DFT results

Pd3CuZn4 (P4/mmm) / r²SCAN / computed band-gap energy: 0.00 eV